TaNbCo6Al4 (I4/mmm), -1.5% biaxial strain in the (001) plane
functional: MACE-MPA-0 (machine-learned potential)
lowest optical phonon frequency at Γ (imaginary shown as negative): 91.49 1/cm

Hf3MoSi2 (Cmmm)
functional: hybrid DFT (HSE06)
lowest optical phonon frequency at Γ (imaginary shown as negative): 100.5 1/cm